Task: estimate the r²SCAN+rVV10//rev-vdW-DF2 result for CH2C(O)CHCCHC* + O* -> CHC(O)CHCCHC* + OH* on Ru (0001) (remark: the same calculation in rev-vdW-DF2 missed its lab check).
Answer: Ea relative to separately adsorbed reactants 2.05 eV

Q: What does ωB97M-V//ωB97X-D3(BJ) (ωB97X-V for some structures) give for the gas-phase reaction MoO2Br2 + Si(CH3)(OSiH3)3 → MoO2(CH3)Br + SiBr(OSiH3)3 (second reactant: a molecular model of a methyl; surface modeled: a low-k organosilicate) (remark: not checked against measurements; another of the model's groups binds in the highest saddle, which may lie too low)?
A: The activation enthalpy at 298 K relative to the separated reactants on the singlet surface is 164.6 kJ mol⁻¹.

Task: estimate the r²SCAN result for an O atom (bonded to 1 In, 1 Ga and 1 Zn; 3.41 Å from the defect) at an O vacancy holding one H (charge -1; as H on metal; the missing O was bonded to 2 In and 1 Ga; nearest metals Ga at 1.6 Å, In at 2.3 Å, Ga at 3.3 Å, In at 3.6 Å and In at 3.7 Å) in amorphous InGaZnO4 with a low mass density of 4.75 g cm⁻³ (remark: such values missed their lab check; a learned potential made the glass; metals trap two of the electrons, and in HSE06 such forms are almost never as stable as charge +1).
Answer: nuclear quadrupole coupling constant C_Q of ¹⁷O 4.79 MHz and electric-field-gradient (EFG) asymmetry η 0.52

Task: estimate the HSE06 result for lutetium-doped HfO2 in the polar Pca2_1 phase, Lu on 6.25% of cation sites with compensating V_O on 1.56% of O sites (no applied stress, random alloy modelled by one Hf30Lu2O63 SQS, single-domain, axis convention: 1 the longest axis, 3 parallel to P on the fluorite-referenced branch) (remark: not checked against measurements).
Answer: elastic stiffness constant C44 92 GPa, elastic stiffness constant C55 81 GPa and elastic stiffness constant C66 121 GPa